When the 121Sb Mössbauer spectrum of Ru2Sb3P (Pm) is calculated with r2SCAN, the mean isomer shift against InSb is -0.20 mm/s.
When the 121Sb Mössbauer effect in RbSb (P2<sub>1</sub>2<sub>1</sub>2<sub>1</sub>) is calculated with r²SCAN+rVV10, the mean isomer shift against InSb is -0.46 mm/s.
We ran r²SCAN+rVV10 on the 121Sb Mössbauer effect in CaSb<sub>2</sub>Sn<sub>2</sub> (Cmcm) and found that its mean isomer shift against InSb is -1.45 mm/s.
We ran r2SCAN on the 121Sb Mössbauer spectrum of Sr2Pt4SnSb3 (P-4m2) and found that its mean isomer shift against InSb is 1.19 mm/s.
We ran r²SCAN+rVV10 on the 121Sb Mössbauer spectrum of Ba11Cd6Sb12 (C2/m) and found that its mean isomer shift against InSb is 0.70 mm/s.
When the 121Sb Mössbauer spectrum of Ca3Mg2Cu2Sb4 (P-3m1) is calculated with r²SCAN+rVV10, the mean isomer shift against InSb is 1.86 mm/s.
When the 121Sb Mössbauer effect in MgO<sub>10</sub>P<sub>2</sub>Sb<sub>2</sub> (P1) is calculated with r2SCAN, the mean isomer shift against InSb is -0.55 mm/s.
When the 121Sb Mössbauer effect in Al<sub>2</sub>CaSb<sub>4</sub>Sr<sub>2</sub> (C2/m) is calculated with r²SCAN+rVV10, the mean isomer shift against InSb is 0.84 mm/s.